Li2SeI6 (R-3), freestanding sheet, 1 layer by HSE06+D3 -> ionization potential 6.97 eV
Pb2SeTe (P4/nmm), (101) surface, 8.4 Å film by HSE12 -> ionization potential 4.79 eV
CsInBr2 (C2/c), (001) surface, 10.0 Å film by mTASK -> ionization potential 4.56 eV
KLiTlSb (R3m), (11-20) surface, 7.1 Å film by GGA-PBEsol -> ionization potential 3.45 eV